Simulation summary

NaAlTe2 (space group R3)
functional: r²SCAN+rVV10
volume: 37.5 Å³/atom

Y2Rh2Si (space group C2/c), (11-1) surface
functional: r²SCAN
remark: on (11−1), next to Rh and Y
energy of CH4's fragments side by side in r2SCAN: -0.36 eV

Bi2Se2S(0001) slab (space group P-3c1, No. 165)
functional: r²SCAN+rVV10
ionization energy: 6.03 eV

KZr2O2N(20-23) slab (space group P6_3mc, No. 186)
functional: r²SCAN
remark: may be polar
surface energy: 1.36 J/m2

HfTiMn2FeSi (space group Cmc2_1, No. 36)
functional: r²SCAN
volume: 14.1 Å³/atom

Bi3Ga5O12 (space group R3c, No. 161)
functional: r²SCAN+rVV10
volume: 11.4 Å³/atom

Ta3W3Re2C5N3 (space group Pmm2, No. 25)
functional: r²SCAN
volume: 10.4 Å³/atom

GdSb8(BF4)7F36 (space group Pm), (011) surface
functional: r²SCAN+rVV10
remark: perhaps lowered by a distortion
surface energy: 0.11 J/m2

Ta2Si3As (space group P2_1/m, No. 11)
functional: r²SCAN
formation energy: -0.47 eV/atom

Li2ThO3 (space group Cmmm, No. 65)
functional: r²SCAN
net magnetic moment: 0.00 μB/atom

Zr3In2C2 (space group R-3m)
functional: r²SCAN
density: 7.00 g/cm³
cohesive energy: 6.02 eV/atom
states at Fermi level: 0.532 per eV per atom

Mg4Cd3Se2S5(001) slab (space group I-4m2, No. 119)
functional: r²SCAN
remark: may be polar
surface energy: 1.63 J/m2